DFT results

According to transition-state theory on r2SCAN+rVV10, a single Mg adatom on Os(0001) (remark: this method missed its lab check on barriers) has a site-to-site jump frequency per path along the easiest direction at 25 °C of 5.2e+10 s⁻¹ and a site-to-site jump frequency per path along the easiest direction at 100 °C of 1.2e+11 s⁻¹. According to transition-state theory on r2SCAN+rVV10, an isolated Co adatom on Ir(111) covered with 0.25 ML of Cl (remark: not checked against measurements; it has partly or wholly broken a bond of the surface; the slab's magnetism may be an artefact; the added element's arrangement is assumed; the prefactor is assumed, and may be tenfold off) has a site-to-site jump frequency per path along the easiest direction at 25 °C of 3.7e+07 s⁻¹, a site-to-site jump frequency per path along the easiest direction at 100 °C of 5.2e+08 s⁻¹, a site-to-site jump frequency per path along the easiest direction at 250 °C of 1.1e+10 s⁻¹ and a site-to-site jump frequency per path along the easiest direction at 400 °C of 6.8e+10 s⁻¹. At the transition-state theory on r2SCAN+rVV10 level, a single Cl adatom on monolayer MoTe2 (remark: this method missed its lab check on barriers; only a scale, as the barrier is under 3 kT) shows a site-to-site jump frequency per path along the easiest direction at 250 °C of 1.4e+11 s⁻¹ and a site-to-site jump frequency per path along the easiest direction at 400 °C of 2.6e+11 s⁻¹. According to transition-state theory on RPBE with r2SCAN+rVV10's prefactor, Ge/Ta(100) (single adatom) (remark: the same calculation in r2SCAN+rVV10 missed its lab check on barriers) has a site-to-site jump frequency per path along the easiest direction at 25 °C of 6.9e-20 s⁻¹, a site-to-site jump frequency per path along the easiest direction at 100 °C of 1.7e-13 s⁻¹, a site-to-site jump frequency per path along the easiest direction at 250 °C of 3.4e-06 s⁻¹ and a site-to-site jump frequency per path along the easiest direction at 400 °C of 0.038 s⁻¹. According to transition-state theory on RPBE with r2SCAN+rVV10's prefactor, isolated Co(ads) on biaxially strained Al(111) (ε = −3%, compressive) (remark: not checked against measurements; the adatom is metastable, as it's lower once it enters or rearranges the surface; functionals disagree on its spin) has a site-to-site jump frequency per path along the easiest direction at 25 °C of 7.7e+09 s⁻¹, a site-to-site jump frequency per path along the easiest direction at 100 °C of 2.7e+10 s⁻¹ and a site-to-site jump frequency per path along the easiest direction at 250 °C of 1.1e+11 s⁻¹. At the transition-state theory on PBEsol with r2SCAN+rVV10's prefactor level, isolated Ta(ads) on biaxially strained Pt(111) (ε = −3%, compressive) (remark: not checked against measurements; only a scale, as the barrier is under 3 kT) shows a site-to-site jump frequency per path along the easiest direction at 100 °C of 2e+11 s⁻¹, a site-to-site jump frequency per path along the easiest direction at 250 °C of 4.5e+11 s⁻¹ and a site-to-site jump frequency per path along the easiest direction at 400 °C of 7e+11 s⁻¹. According to transition-state theory on r2SCAN+rVV10, F/Rh(100) (single adatom) (remark: this method missed its lab check on barriers; the program warned about an electronic state; only a scale, as the barrier is under 3 kT) has a site-to-site jump frequency per path along the easiest direction at 400 °C of 5.5e+11 s⁻¹. According to transition-state theory on rev-vdW-DF2, a single Cl adatom on monolayer WS2 (remark: the same calculation in r2SCAN+rVV10 missed its lab check on barriers; the prefactor is assumed, and may be tenfold off) has a site-to-site jump frequency per path along the easiest direction at 25 °C of 8.3e+09 s⁻¹, a site-to-site jump frequency per path along the easiest direction at 100 °C of 3.9e+10 s⁻¹ and a site-to-site jump frequency per path along the easiest direction at 250 °C of 2.5e+11 s⁻¹. According to transition-state theory on r2SCAN+rVV10, a single W adatom on Ti(0001) under 3% of biaxial tension (remark: not checked against measurements; functionals disagree on its spin; the prefactor is assumed, and may be tenfold off) has a site-to-site jump frequency per path along the easiest direction at 25 °C of 4.3e+10 s⁻¹ and a site-to-site jump frequency per path along the easiest direction at 100 °C of 1.5e+11 s⁻¹. According to transition-state theory on rev-vdW-DF2 with r2SCAN+rVV10's prefactor, an individual Nb atom on an uncovered NiAl(110) substrate (remark: the same calculation in r2SCAN+rVV10 missed its lab check on barriers) has a site-to-site jump frequency per path along the easiest direction at 25 °C of 23 s⁻¹, a site-to-site jump frequency per path along the easiest direction at 100 °C of 5400 s⁻¹, a site-to-site jump frequency per path along the easiest direction at 250 °C of 2.7e+06 s⁻¹ and a site-to-site jump frequency per path along the easiest direction at 400 °C of 8.6e+07 s⁻¹. At the transition-state theory on PBEsol with r2SCAN+rVV10's prefactor level, Fe₁/h-BN monolayer (single adatom) (remark: the same calculation in r2SCAN+rVV10 missed its lab check on barriers) shows a site-to-site jump frequency per path along the easiest direction at 25 °C of 5.2e+10 s⁻¹. At the transition-state theory on r2SCAN+rVV10 level, Sb/Nb(110) (single adatom) (remark: this method missed its lab check on barriers) shows a site-to-site jump frequency per path along the easiest direction at 25 °C of 760000 s⁻¹, a site-to-site jump frequency per path along the easiest direction at 100 °C of 1.4e+07 s⁻¹, a site-to-site jump frequency per path along the easiest direction at 250 °C of 4.1e+08 s⁻¹ and a site-to-site jump frequency per path along the easiest direction at 400 °C of 2.6e+09 s⁻¹. According to transition-state theory on r2SCAN+rVV10, a single W adatom on Cu(100) with Pd in a quarter of its top layer (remark: not checked against measurements; functionals disagree on its spin; the added element's arrangement is assumed) has a site-to-site jump frequency per path along the easiest direction at 25 °C of 1.4 s⁻¹, a site-to-site jump frequency per path along the easiest direction at 100 °C of 420 s⁻¹, a site-to-site jump frequency per path along the easiest direction at 250 °C of 280000 s⁻¹ and a site-to-site jump frequency per path along the easiest direction at 400 °C of 1e+07 s⁻¹. According to transition-state theory on HSE06//r2SCAN+rVV10 with r2SCAN+rVV10's prefactor, a single Ir adatom on 3%-biaxially-tensile-strained monolayer WSe2 (remark: the same calculation in r2SCAN+rVV10 missed its lab check on barriers) has a site-to-site jump frequency per path along the easiest direction at 25 °C of 1.7e-06 s⁻¹, a site-to-site jump frequency per path along the easiest direction at 100 °C of 0.011 s⁻¹, a site-to-site jump frequency per path along the easiest direction at 250 °C of 230 s⁻¹ and a site-to-site jump frequency per path along the easiest direction at 400 °C of 56000 s⁻¹. According to transition-state theory on HSE06//r2SCAN+rVV10, an isolated Bi adatom on fully H-terminated diamond(111), one H per top C atom (remark: the same calculation in r2SCAN+rVV10 missed its lab check on barriers; a barrier under about 0.01 eV isn't resolved; the prefactor is assumed, and may be tenfold off; only a scale, as the barrier is under 3 kT) has a site-to-site jump frequency per path along the easiest direction at 25 °C of 6.2e+12 s⁻¹, a site-to-site jump frequency per path along the easiest direction at 100 °C of 7.8e+12 s⁻¹, a site-to-site jump frequency per path along the easiest direction at 250 °C of 1.1e+13 s⁻¹ and a site-to-site jump frequency per path along the easiest direction at 400 °C of 1.4e+13 s⁻¹. According to transition-state theory on r2SCAN+rVV10, isolated Au(ads) on biaxially strained W(110) (ε = −1.5%, compressive) (remark: not checked against measurements) has a site-to-site jump frequency per path along the easiest direction at 25 °C of 3e+07 s⁻¹, a site-to-site jump frequency per path along the easiest direction at 100 °C of 2.4e+08 s⁻¹, a site-to-site jump frequency per path along the easiest direction at 250 °C of 2.4e+09 s⁻¹ and a site-to-site jump frequency per path along the easiest direction at 400 °C of 8.9e+09 s⁻¹.